First-principles data

CeNi(BO3)2 (R-3) by r2SCAN+U shifted to the HSE06 gap -> refractive index at long wavelengths 2.02, electronic permittivity 4.09, refractive index at 589 nm 2.12, birefringence at long wavelengths 0.075, birefringence at 589 nm 0.083, Abbe number 11